DFT results

According to r²SCAN+rVV10, a hexagonal V2AlC(0001)/fcc Cu(110) junction, coincidence cell 3 has a work per unit area to separate the interface into two free surfaces of 4.11 J/m², a smallest cross-interface atomic separation of 2.43 Å and a contact potential difference of 0.358 eV.

According to r²SCAN+rVV10, a rhombohedral Zr3O(10-11)/orthorhombic LaOS(110) junction has a smallest cross-interface atomic separation of 2.04 Å and an interface dipole barrier of 1.23 eV.

At the r²SCAN+rVV10 with HSE06 band edges level, the Sr-terminated SrHfO3(101)/Rh(111) interface shows a Schottky barrier height for electrons of 2.89 eV.

At the DFT (r2SCAN) level, Ga4V2Sc [I4/mmm] shows a formation energy of -0.51 eV/atom.

According to r²SCAN+rVV10, a hexagonal Mg(0001)/cubic ZrO2(111) junction has a smallest cross-interface atomic separation of 2.11 Å and an interface dipole barrier of 0.258 eV.

According to a dielectric-dependent hybrid with spin–orbit coupling, PbSnO3/K0.5Na0.5SbO3 on KTaO3(001) (remark: this method failed a lab check: barrier for electrons) has a ΔE_c (K0.5Na0.5SbO3 relative to PbSnO3) of -2.16 eV.

According to r²SCAN+rVV10, a 1T-PtTe2(0001)/orthorhombic Mo2C(101) junction has a work per unit area to separate the interface into two free surfaces of 2.00 J/m², a smallest cross-interface atomic separation of 2.70 Å and a contact potential difference of 0.436 eV.

According to r²SCAN+rVV10, Pbca HfO2(010) on Cmcm Ta3N5(110) has a work per unit area to separate the interface into two free surfaces of 1.90 J/m², a smallest cross-interface atomic separation of 2.05 Å and an interface dipole barrier of -0.145 eV.

According to r²SCAN+rVV10, I4/mcm Hf2Ge(211) on Fm-3m TiN(100) has a work per unit area to separate the interface into two free surfaces of 2.28 J/m², a smallest cross-interface atomic separation of 2.17 Å and a contact potential difference of 1.46 eV.

At the HSE06 with r²SCAN's spin-orbit shift level, PtTe2 on WS2 shows a calculated E_g(WS2) of 2.04 eV and a calculated E_g(PtTe2) of 0.646 eV.

According to r²SCAN+rVV10, I4/mmm TiAl3(101) on P63/mmc Mg(0001), fit 3 has a work per unit area to separate the interface into two free surfaces of 1.97 J/m², a smallest cross-interface atomic separation of 2.68 Å and a contact potential difference of 0.578 eV.

According to DFT (r2SCAN), the K/AlP(110) contact has an interfacial energy γ of 0.380 J/m².